{"formula": "low-density amorphous InGaZnO4 (4.75 g/cm³)", "case": "O atom (bonded to 1 In, 1 Ga and 1 Zn; 3.94 Å from the defect) at interstitial H (charge +1; as a hydroxyl; nearest metals Zn at 2.5 Å, In at 2.6 Å, Ga at 2.6 Å, Zn at 2.6 Å and Zn at 2.8 Å)", "xc": "r²SCAN", "remark": "not checked against measurements; a learned potential made the glass; includes a lasting rearrangement of the glass; without the cell's charged background, about 0.2 eV higher per unit of positive charge; with the core hole its sign may differ", "initial-state O 1s binding-energy shift (relative to its element's mean in the defect-free film) [eV]": 0.09, "initial-state O 1s binding-energy shift (relative to the same atom without the defect) [eV]": -0.09}
{"formula": "a-InGaO (In:Ga = 1:1)", "case": "O atom (bonded to 4 In; 3.66 Å from the defect) at an O vacancy holding two H (charge +2; as one H on metal and a hydroxyl; the missing O was bonded to 2 In and 1 Ga; nearest metals Ga at 1.9 Å, In at 2.3 Å, In at 2.3 Å, Ga at 3.6 Å and In at 3.7 Å)", "xc": "r²SCAN", "remark": "not checked against measurements; a learned potential made the glass; without the cell's charged background, about 0.2 eV higher per unit of positive charge; with the core hole its sign may differ", "initial-state O 1s binding-energy shift (relative to its element's mean in the defect-free film) [eV]": -0.30, "initial-state O 1s binding-energy shift (relative to the same atom without the defect) [eV]": 0.09}